Computed values

Task: estimate the r2SCAN result for ZrTi2Ga (P2/m).
Answer: number of electrons in occupied 4d states per Zr atom 3.1, occupied Zr 4d band center relative to the Fermi level -1.58 eV, number of electrons in occupied 3d states per Ti atom 2.9, occupied Ti 3d band center relative to the Fermi level -1.13 eV, number of electrons in occupied 4s states per Ga atom 1.2 and occupied Ga 4s band center relative to the Fermi level -6.58 eV

Q: What does r2SCAN give for Y2PtAgAl4 (Amm2)?
A: The number of electrons in occupied 3p states per Al atom is 2.3 and the occupied Al 3p band center relative to the Fermi level is -3.04 eV.